DFT results

Ni8 W1 (I4/mmm) | MACE-MPA-0 (machine-learned potential) (remark: without LO-TO splitting) | highest phonon wavenumber at q = 0 (without LO–TO splitting): 255 cm⁻¹
F6 Li2 Ti1 (P-31m) | r2SCAN | average electronic part of the relative permittivity: 2.461 | directionally averaged long-wavelength refractive index: 1.569 | extraordinary minus ordinary refractive index: 0.014
Hf1 Ru1 Sc4 (P4/mmm) | PBEsol | V/N: 21.0 Å³/atom
VGeO4 (I-4), -1% uniaxial strain along [001] | PBEsol | net magnetic moment μ: 0.17 Bohr magnetons per atom
WRuIr2 (I-4m2) | revTPSS | density of states within about 0.2 eV of the Fermi energy: 0.727 states/eV per atom | Fermi velocity averaged over the Fermi surface: 4.785 10⁵ m/s
Cs1 In1 Mo2 O8 (P-3m1) | rev-vdW-DF2+U | theoretical direct band gap: 4.441 eV
Bi1 F12 Mg1 Sb1 (P1), biaxial ε∥ = +3%, (001) plane | r²SCAN+D3(BJ) | unit cell dimension a: 5.152 Å | cell length b: 5.568 Å | cell length c: 8.540 Å | ρ_calc: 4.682 g/cc | mean nearest-neighbour distance: 1.941 Å | shortest F–neighbor distance in the first coordination shell: 1.854 Å
Cd1 Pb3 Se3 Te1 (R3m) | GFN1-xTB (tight binding) (remark: without LO-TO splitting) | highest phonon wavenumber at q = 0 (without LO–TO splitting): 183 cm⁻¹